Q: What does HSE give for NaOsAsO6 (C2)?
A: The theoretical Eg^dir is 1.92 eV.

Task: estimate the r2SCAN+rVV10 result for Fr3YS3 (C2/m).
Answer: Y–S nearest-neighbor distance 2.55 Å and Fr–S nearest-neighbor distance 3.42 Å

Q: What does r2SCAN with spin–orbit coupling give for Cu2ZnGeSe2S2 (Fmm2)?
A: The hole-band spin splitting is 3 meV, the k-linear spin-splitting coefficient of the valence band is 0.09 eV Å, the conduction-band spin splitting Δc is 9 meV and the spin-splitting coefficient α for conduction electrons is 0.55 eV Å.

Q: What does r²SCAN give for Mg8IrPd2 (Immm)?
A: The stiffness matrix element C11 is 111 GPa, the stiffness matrix element C12 is 58.4 GPa, the stiffness matrix element C13 is 60.1 GPa, the stiffness matrix element C22 is 95.0 GPa, the stiffness matrix element C23 is 63.7 GPa and the stiffness matrix element C33 is 95.1 GPa.

Q: What does r2SCAN+rVV10 give for C7H9NO (P21/c)?
A: The average QTAIM charge of C is 0.11 e, the average QTAIM charge of H is 0.19 e, the average QTAIM charge of O is -1.25 e and the average QTAIM charge of N is -1.24 e.

Q: What does r2SCAN with spin–orbit coupling give for RbKCl2F2 (I4mm)?
A: The hole-band spin splitting is 0.00 meV and the conduction-band spin splitting Δc is 0.00 meV.

Task: estimate the r2SCAN+rVV10 result for CsBaYCl6 (P-31c).
Answer: m*_DOS (electrons) 11 m₀, Nc at room temperature 9.1e+20 cm⁻³, spacing of the two lowest CBs 0.00 eV, effective hole mass 14 m₀, mh* (DOS) 22 m₀ and effective density of states in the valence band at room temperature 2.6e+21 cm⁻³

Task: estimate the r²SCAN result for TaNbMnRu (P4mm).
Answer: C_abs/V of a small sphere in water (400–700 nm) 7.6 μm²/μm³ and C_abs/V of a small sphere in water (700–1350 nm) 4.4 μm²/μm³

Q: What does r²SCAN give for MgTiRh2 (Fm-3m)?
A: The Ti 3d PDOS per atom integrated over occupied states is 2.8, the occupied Ti 3d band centre relative to EF is -2.76 eV, the Rh 4d PDOS per atom integrated over occupied states is 8.5 and the occupied Rh 4d band centre relative to EF is -3.09 eV.

Task: estimate the r²SCAN result for LaPtAl2Si (I4mm).
Answer: magnitude of the Al quadrupole coupling constant 11.7 MHz, frequency of the uppermost Al NQR line 3.43 MHz, principal component of the electric field gradient at the silicon site -1.05 ×10²¹ V/m² and EFG asymmetry parameter η at the Si site 0.00

Q: What does r2SCAN+rVV10 give for BiAuSe (P3m1)?
A: The average QTAIM charge of Bi is 0.87 e, the average QTAIM charge of Au is -0.33 e and the average QTAIM charge of Se is -0.54 e.

Q: What does r²SCAN give for Mg2In5Bi (Pbam)?
A: The plasma frequency is 6.09 eV, the Fermi velocity vF (rms) is 9.40 ×10⁵ m/s, the product of resistivity and mean free path is 13.5 ×10⁻¹⁶ Ω m², the lowest plasma frequency ωp is 5.71 eV, the largest principal value of ωp is 6.38 eV and the resistivity × MFP along the best axis is 12.5 ×10⁻¹⁶ Ω m².

Task: estimate the r²SCAN result for NbPtAl (P63/mmc).
Answer: imaginary part of the dielectric constant due to interband transitions at 3 eV 11 and imaginary part of the dielectric constant due to interband transitions at 5 eV 14

Task: estimate the r²SCAN result for Ca5Ag6In (Immm).
Answer: Ag 4d PDOS per atom integrated over occupied states 9.9, occupied Ag 4d band centre relative to EF -5.08 eV, In 5s PDOS per atom integrated over occupied states 1.6, occupied In 5s band centre relative to EF -5.31 eV, In 5p PDOS per atom integrated over occupied states 3.0 and occupied In 5p band centre relative to EF -2.33 eV

Q: What does r²SCAN give for Pd3Pt12Ga (P4/mmm)?
A: The Pd 4d PDOS per atom integrated over occupied states is 9.2, the occupied Pd 4d band centre relative to EF is -2.83 eV, the Pt 5d PDOS per atom integrated over occupied states is 8.9, the occupied Pt 5d band centre relative to EF is -3.36 eV, the Ga 4s PDOS per atom integrated over occupied states is 1.2 and the occupied Ga 4s band centre relative to EF is -7.73 eV.

Q: What does r²SCAN give for Ca2Ir3Ga5 (Ibam)?
A: The Ir 5d PDOS per atom integrated over occupied states is 8.2, the occupied Ir 5d band centre relative to EF is -2.61 eV, the Ga 4s PDOS per atom integrated over occupied states is 1.2, the occupied Ga 4s band centre relative to EF is -6.57 eV, the Ga 4p PDOS per atom integrated over occupied states is 2.3 and the occupied Ga 4p band centre relative to EF is -3.28 eV.

Q: What does r2SCAN+rVV10 give for C10H20MoN2O2 (P-1)?
A: The principal component of the electric field gradient at the molybdenum site is 30.1 ×10²¹ V/m², the EFG asymmetry parameter η at the Mo site is 0.57, the magnitude of the Mo quadrupole coupling constant is 16.0 MHz and the frequency of the uppermost Mo NQR line is 4.54 MHz.

Task: estimate the r²SCAN result for Er2Pd2Pb (P4/mbm).
Answer: Er 5d PDOS per atom integrated over occupied states 2.0, occupied Er 5d band centre relative to EF -2.62 eV, Pd 4d PDOS per atom integrated over occupied states 9.3, occupied Pd 4d band centre relative to EF -3.49 eV, Pb 6s PDOS per atom integrated over occupied states 1.5 and occupied Pb 6s band centre relative to EF -8.96 eV

Task: estimate the r²SCAN result for Mn2TiSe4 (Cm).
Answer: logarithmic volume derivative of the magnetic moment 0.29 and bulk modulus under hydrostatic loading 51.7 GPa

Task: estimate the HSE result for PaOBr3 (C2/m).
Answer: theoretical energy band gap 3.13 eV

Task: estimate the r2SCAN+rVV10 result for Fr2TlAgI6 (Fm-3m).
Answer: ΔEf -0.92 eV per atom

Q: What does r²SCAN give for Ba2MgNpO6 (Fm-3m)?
A: The magnetic moment is 0.00 μB per atom.

Q: What does r2SCAN+rVV10 give for KMg4As3 (R-3m)?
A: The hole effective mass in the ab plane is 0.61 m₀ and the effective mass of holes in the c direction is 3.4 m₀.

Task: estimate the r²SCAN result for TaVSn (Cmcm).
Answer: magnitude of the V spin magnetic moment with spin-orbit coupling 1.80 μ_B